PBEsol on HSE06 geometries predicts that a Ga-on-N antisite defect (Ga<sub>N</sub>) in GaN (charge -1, spin 1/2, about Cs symmetry, nucleus: Ga with 3 N at 1.94 to 1.99 Å and 1 Ga at 2.22 Å, 2.22 Å from the atom with the most spin, mean of 2 alike) (remark: the isotropic part lacks core polarization) has an isotropic ⁶⁹Ga hyperfine coupling a of 190 MHz and an axial ⁶⁹Ga hyperfine coupling b (A∥ = a + 2b) of 21.6 MHz.

PBEsol on HSE06 geometries predicts that a vacancy of Ga in zinc-blende GaP (F-43m) (charge 0, spin 3/2, about Td symmetry, nucleus: Ga with 4 P at 2.36 Å, 5.95 Å from the atom with the most spin, mean of 12 alike) (remark: the isotropic part lacks core polarization) has an isotropic ⁶⁹Ga hyperfine coupling a of -0.54 MHz and an axial ⁶⁹Ga hyperfine coupling b (A∥ = a + 2b) of 0.15 MHz.

PBEsol on HSE06 geometries predicts that Al on Ga's site next to interstitial O in β-Ga2O3 (C2/m) (charge -1, spin 1/2, on the Ga site with 6 O at a mean 2.00 Å, about C1 symmetry, nucleus: Ga with 6 O at 1.93 to 2.15 Å, 2.54 Å from the atom with the most spin) (remark: this charge is never the stable one; the isotropic part lacks core polarization) has an isotropic ⁶⁹Ga hyperfine coupling a of -22.9 MHz and an axial ⁶⁹Ga hyperfine coupling b (A∥ = a + 2b) of -0.43 MHz.

PBEsol on HSE06 geometries gives a native O interstitial adjacent to Si incorporated on the Ga sublattice (O<sub>i</sub>–Si<sub>Ga</sub>) in monoclinic InGaZnO<sub>4</sub> (P2/m) (Ga and Zn ordered in rows, charge 0, spin 1/2, about C1 symmetry, nucleus: Ga with 5 O at 1.83 to 2.16 Å, 3.46 Å from the atom with the most spin) (remark: this charge is never the stable one; the isotropic part lacks core polarization) an isotropic ⁶⁹Ga hyperfine coupling a of -39.0 MHz and an axial ⁶⁹Ga hyperfine coupling b (A∥ = a + 2b) of 3.03 MHz.